Computed values

According to r2SCAN, Ti2WGe2 (P4/mbm, No. 127) has a σ_abs/V for a small spherical nanoparticle in water at λ = 400–700 nm of 13 μm²/μm³ and a σ_abs/V for a small spherical nanoparticle in water at λ = 700–1350 nm of 5.2 μm²/μm³.

According to r2SCAN, WMoNiP3 (C2/m, No. 12) has an unscreened free-carrier plasma energy ħω_p of 2.65 eV, a lowest of the three principal unscreened plasma energies of 2.28 eV, a lowest-energy plasmon of 22.91 eV, a solar absorptance α_s (opaque) of 46 %, a fraction of daylight transmitted by a 10-nm-thick film of 21 % and a width of the hyperbolic frequency range of 0.00 eV.

According to r2SCAN shifted to the HSE06 gap+SOC, Cs3Pb2Br4Cl3 (Imm2, No. 44) has a n_a(589 nm) of 2.05, an index of refraction for b-polarized light (589 nm) of 2.05 and a refractive index along the c axis at 589 nm of 2.32.

At the HSE06 level, TlAl(CO3)2 (R-3, No. 148) shows a theoretical band gap of 5.4 eV.

At the r2SCAN level, MgAg3Sn2 (Cmcm, No. 63) shows a real permittivity ε′ at 633 nm of -21 and an imaginary part of the relative permittivity at 633 nm of 22.

At the GW (G₀W₀@r2SCAN) level, Mg2FeRuO6 (R3, No. 146) shows a theoretical minimum vertical gap between the valence and conduction bands of 2.06 eV, an abs(E_VBM↑ − E_VBM↓) of 0.07 eV, a magnitude of the conduction-band-edge exchange splitting of 0.63 eV, a quasi-particle pole strength at the valence band top of 0.70 and a quasiparticle residue at the bottom of the conduction band of 0.68.

At the r2SCAN level, ScCo2P2 (P4/nmm, No. 129) shows a spectral reflectance R(λ) at 450 nm of 47 %, a spectral reflectance R(λ) at 550 nm of 48 %, a spectral reflectance R(λ) at 633 nm of 45 % and a spectral reflectance R(λ) at 650 nm of 46 %.

According to r2SCAN, GdCr4Al8 (I4/mmm, No. 139) has an average QTAIM atomic volume of Gd of 18.2 Å^3, an average QTAIM atomic volume of Cr of 16.7 Å^3 and an average QTAIM atomic volume of Al of 15.9 Å^3.

At the r2SCAN level, Co3CuSb12 (R-3, No. 148) shows a Co 3d partial density of states at the Fermi level per eV per Co atom of 0.47, a Cu 3d partial density of states at the Fermi level per eV per Cu atom of 0.24, a Sb 5s partial density of states at the Fermi level per eV per Sb atom of 0.040 and a Sb 5p partial density of states at the Fermi level per eV per Sb atom of 0.19.

According to r2SCAN, Mn2NiPd9 (P4/mmm) has an electric field gradient V_zz at Mn of -0.09 ×10²¹ V/m², an EFG asymmetry parameter η at the Mn site of 0.00, an unsigned quadrupole coupling constant (QCC) of Mn of 0.685 MHz, a maximum manganese nuclear quadrupole resonance (NQR) frequency of 0.206 MHz, an electric field gradient V_zz at Ni of 4.14 ×10²¹ V/m² and an EFG asymmetry parameter η at the Ni site of 0.00.

According to r2SCAN+U, Sr2TiNbO6 (P4/mmm, No. 123) has a maximum ρλ over the transport axes of 22.2 ×10⁻¹⁶ Ω m² and a spin polarisation of the current of 19 %.

According to r2SCAN, SrCaPd2 (Amm2, No. 38) has a Sr 4d partial density of states at the Fermi level per eV per Sr atom of 0.30, a Ca 3d partial density of states at the Fermi level per eV per Ca atom of 0.19 and a Pd 4d partial density of states at the Fermi level per eV per Pd atom of 0.10.

According to r2SCAN, Cs2LiFeH6 (P-3m1, No. 164) has a closest Fe–H contact distance of 1.61 Å, a closest Li–H contact distance of 1.95 Å and a closest Cs–H contact distance of 3.14 Å.

At the r2SCAN level, NbNiZn2 (P4/mmm, No. 123) shows a real permittivity ε′ at 633 nm of 2.3 and an imaginary part of the relative permittivity at 633 nm of 12.

According to r2SCAN+rVV10, CsGeICl2 (Cm) has an electron effective mass m* of 0.15 mₑ.

According to r2SCAN, La5In2Sn2 (Cmce, No. 64) has a theoretical band gap including spin-orbit coupling of 0.00 eV.